Calculated properties

1. TaNbC (P31m): GGA-PBE (remark: doubtful: it includes the strain energy of another functional's geometry) E_f -0.6 eV/atom
2. VNiSi (F4̄3m), (110) surface, 7.8 Å slab: MACE-MPA-0 (machine-learned potential) surface energy per unit area 1.9 J/m²